DFT results

formula & space group & method & result \\
\hline
cubic Lu$_{3}$PS$_{3}$ & Pm$\bar{3}$m & PBEsol, at 300 K with vibrations & volume at 300 K with vibrations by PBEsol 21.98 Å³ per atom \\
tetragonal MoIrO$_{4}$ & P$\bar{4}$2$_{1}$m & DFT-PBE & bulk modulus 249 GPa \\
trigonal IrLaCsO$_{6}$ & P312 & DFT-r2SCAN & density 4.96 g/cm³; cohesive energy 4.75 eV/atom \\
NaBaGaH6 & F-43m & DFT-r2SCAN & computed band gap 1.64 eV \\